Calculations on an O atom (bonded to 2 In, 1 Ga and 1 Zn; 3.21 Å from the defect) at an O vacancy (charge +2; the missing O was bonded to 2 In, 1 Ga and 1 Zn; nearest metals Zn at 2.0 Å, In at 2.4 Å, Ga at 2.6 Å, In at 2.8 Å and Zn at 3.2 Å) in amorphous InGaZnO4 (cooled at 3 K/ps) with r2SCAN (remark: such values missed their lab check; a learned potential made the glass) yield a C_Q (e²qQ/h) of ¹⁷O of -4.12 MHz and an electric field gradient asymmetry parameter of 0.44.